Simulation summary

Formula, Symmetry, System, Functional, Remark, Result
trigonal PbSrTeO6, P312, "neutral Pb self-interstitial, supercell of 27 atoms", revPBE0+SOC, -, calculated maximum gap around the Fermi energy 3.205 eV; calculated energy gap between occupied and unoccupied states 3.205 eV
YCuO3, Pnma, "(100) surface, 9.3 Å film", PBEsol+U, -, ionisation energy 5.81 eV
hexagonal Ga2S3, P6_1, "Br replacing S (site 3 of 3), substituted fraction x = 1/18", DFT (PBEsol), -, ΔE_sub 0.93 eV
orthorhombic CuSrO2, -, "Sn replacing Cu, substituted fraction x = 1/8", DFT (PBEsol), -, N(E) within ~0.4 eV of EF 0.235 states/eV per atom
orthorhombic Ag3Au2, Fdd2, -, HSE06 hybrid DFT, -, N(E) within ~0.2 eV of EF 0.237 states/eV per atom
rutile-type NiF2, -, "Cl replacing F, substituted fraction x = 1/16", BEEF-vdW, doubtful: it includes the strain energy of another functional's geometry, ΔE_sub 2.31 eV
zinc-blende GaSb, F-43m, "Ta substituting for Ga, 12.5% Ta", DFT-LDA, -, net spin magnetization integrated over the cell 0.000 μB; maximum atom-resolved spin moment 0.000 μB
orthorhombic Pd5Te, Cmmm, "neutral O interstitial defect, 36-site supercell, μ_Pd at the Pd-rich limit", DFT (PBEsol), -, defect formation enthalpy ΔHf 0.89 eV
tetragonal Co3TaTi2(101) surface, P4/mmm, t_film = 8.2 Å, EAM (force field), -, surface energy per unit area 2.04 J/m²
Au3In4, C2/m, -, r2SCAN meta-GGA, -, N(E) within ~0.4 eV of EF 0.353 states/eV per atom
BaPtSnGe2, I4mm, "neutral Ge-on-Pt antisite, 25-atom cell", HSE06 hybrid DFT, -, N(E) within ~0.4 eV of EF 0.283 states/eV per atom
tetragonal Lu2Ba2O5, P4/mmm, "Cl replacing O (6-fold site), substituted fraction x = 1/20", TM, doubtful, net spin magnetization integrated over the cell 0.111 μB; maximum atom-resolved spin moment 0.011 μB